{"compound": "gallium(II) sulfide", "system": "isolated sheet, 2L, parallel orientation, S eclipsing S", "method": "PBE+D3", "E_vac − E_VBM [eV]": 6.11}
{"compound": "AsSbSe2Te", "system": "sheet, two layers, parallel, Se over Se", "method": "vdW-DF-cx", "remark": "doubtful", "E_vac − E_VBM [eV]": 5.42}
{"compound": "SbGaSe2S", "system": "isolated sheet, 2L, θ = 180°, Se atop Sb", "method": "PBE+D3(BJ)", "remark": "doubtful", "E_vac − E_VBM [eV]": 5.32}
{"compound": "Bi2Te3", "system": "sheet", "method": "HSEsol", "E_vac − E_VBM [eV]": 5.87}